DFT results

formula, case, method, remark, In 1s BE shift (initial state only) vs. mean In BE of the defect-free film [eV], "initial-state contribution to the In 1s binding energy shift, referenced to the same atom with no defect present [eV]"
"InGaZnO4 (amorphous, low density, 4.75 g/cm³)", "In atom (neighbours O at 2.08, 2.15, 2.18, 2.27 and 2.34 Å; H at 1.88 Å; nearest metal Ga at 2.97 Å; 1.88 Å from the defect) at interstitial H (charge -1; as H on metal; nearest metals In at 1.9 Å, In at 2.1 Å, In at 2.8 Å, In at 2.8 Å and Zn at 2.9 Å)", r2SCAN meta-GGA, "not checked against measurements; a learned potential made the glass; the structure isn't a minimum in HSE06; usually not the lowest form at this charge; without the cell's charged background, about 0.2 eV higher per unit of positive charge; with the core hole its sign may differ", 0.20, -0.32
amorphous In-Ga-Zn-O (In:Ga:Zn = 4:2:3), "In atom (neighbours O at 2.10, 2.11, 2.16, 2.38 and 2.40 Å; H at 1.88 Å; nearest metal Zn at 2.82 Å; 1.88 Å from the defect) at interstitial H (charge -1; as H on metal; nearest metals In at 1.9 Å, Ga at 2.0 Å, Ga at 2.1 Å, Ga at 2.8 Å and Zn at 3.4 Å)", r2SCAN meta-GGA, "not checked against measurements; a learned potential made the glass; usually not the lowest form at this charge; without the cell's charged background, about 0.2 eV higher per unit of positive charge; with the core hole its sign may differ", 0.07, 0.33